{"compound": "orthorhombic AmZn3P3", "space_group": "Cmcm", "method": "r²SCAN", "net magnetization [μB/atom]": 0.00}
{"compound": "tetragonal La5Ag2Sn", "space_group": "I4/mcm", "method": "r²SCAN", "net magnetization [μB/atom]": 0.14}
{"compound": "rhombohedral YbCoGaO4", "space_group": "R3m", "method": "r2SCAN+U", "net magnetization [μB/atom]": 0.00}
{"compound": "monoclinic PbMn2I8", "space_group": "C2/m", "method": "r2SCAN+U+rVV10", "net magnetization [μB/atom]": 0.00}
{"compound": "monoclinic Tl2VF6", "space_group": "C2/m", "method": "r2SCAN+U", "net magnetization [μB/atom]": 0.11}
{"compound": "tetragonal ordered Hf0.5Ti0.5Ag", "space_group": "P4mm", "method": "r²SCAN", "net magnetization [μB/atom]": 0.00}
{"compound": "tetragonal Mg3ZrPt4", "space_group": "P4/mmm", "method": "r²SCAN", "net magnetization [μB/atom]": 0.00}
{"compound": "tetragonal Fe2PtGe", "space_group": "P4/mmm", "method": "r²SCAN", "net magnetization [μB/atom]": 1.44}
{"compound": "Na3Mn3USe8", "space_group": "R-3m", "method": "r²SCAN", "net magnetization [μB/atom]": 0.93}
{"compound": "orthorhombic Fe14NiRh", "space_group": "Cmmm", "method": "r²SCAN", "net magnetization [μB/atom]": 2.49}
{"compound": "Co4Si", "space_group": "P-1", "method": "r²SCAN", "net magnetization [μB/atom]": 1.23}
{"compound": "triclinic UC10O2N2H10Cl4", "space_group": "P-1", "method": "r2SCAN+rVV10", "net magnetization [μB/atom]": 0.00}